DFT results

Calculations on the Sc-Zr-Li-Zn compound Sc8Zr2LiZn [I4/mmm, #139] with DFT-PBEsol (remark: without LO-TO splitting) yield a top optical phonon of 373 cm⁻¹.
Calculations on SrPd4Ag [F-43m] with revTPSS yield a volume of 18.0 Å³ per atom.
With DFT (r2SCAN), we obtain for Ir4Fe [R-3m] a density of states within about 0.2 eV of the Fermi level of 0.901 states/eV per atom, a spin polarisation near the Fermi level of -14.25 % and a largest spin moment on one atom of 3.073 μB.
Calculations on Mg2BrI3 [Pm, #6] ([010] axis strained uniaxially by -1.5%) with rVV10 (remark: without LO-TO splitting) yield a top optical phonon of 261 cm⁻¹.
Calculations on CsAcOSe [R3m, #160] with DFT (r2SCAN) yield a static permittivity of 12.7.
With DFT (LDA), we obtain for silver aluminum gallium oxide (Ag3AlGa2O6) [C2/m, #12] (under uniaxial strain of +2% in the [001] direction, other dimensions fixed) a computed band gap of 0.76 eV.
With SevenNet-0 (machine-learned potential), we obtain for Ba3Sr4O7 [Immm] a volume of 19.6 Å³ per atom.
Calculations on Ti3Mo2Zr3C8 [P3m1] with DFT-PBEsol yield a density of states within about 0.4 eV of the Fermi level of 0.546 states/eV per atom, a shear modulus (Hill average) of 23.05 GPa, a Young's modulus (Hill average) of 66.21 GPa, an elastic constant C11 of 214.2 GPa, an elastic constant C12 of 186.8 GPa and an elastic constant C13 of 153.0 GPa.
With DFT (r2SCAN), we obtain for delta-tungsten carbide (+3% biaxial strain parallel to (11-20)) a lattice constant a of 2.968 Å, a lattice constant c of 2.921 Å, a density of 14.93 g/cm³, a mean distance to the nearest neighbour of 2.226 Å, a shortest distance from C to its first shell of neighbours of 2.226 Å and a longest distance from C to its first shell of neighbours of 2.260 Å. Experiment gives unstrained WC (hexagonal, P-6m2) a density of 15630 kg/m³, or 15.63 g/cm³. Experiment gives unstrained WC (simple hexagonal, P-6m2) a = 2.906, c = 2.837 Å (298 K).
With hybrid DFT (HSE06), we obtain for Nb3IrRu2 [P4/mmm] a bulk modulus of 263 GPa.
With HISS+SOC, we obtain for HgZn4S4Se [Imm2, #44] a computed smallest direct gap of 2.531 eV.
Calculations on Rb3AgF4 [Immm] with DFT (r2SCAN) yield a static permittivity of 6.4.
Calculations on indium gallium nitride (InGa3N4) [Amm2, #38] (-1% biaxial strain parallel to (001)) with GFN1-xTB (tight binding) yield an energy relative to the unstrained cell of 1.082 meV/atom and a mean in-plane stress, positive in tension of -1.301 GPa.
Calculations on Mo2PtAg [Pmm2] with LAK (remark: doubtful: it includes the strain energy of another functional's geometry) yield an energy of formation of 0.20 eV per atom.
Calculations on Al5P2AsSb2 [R3m] (-3% biaxial strain in the (0001) plane, other dimensions held) with hybrid DFT (HSE06) yield a computed band gap of 0.54 eV.
Calculations on BeCdZnTe2Se [C2, #5] with DFT-PBEsol yield a mean electron mass of 0.12 electron masses.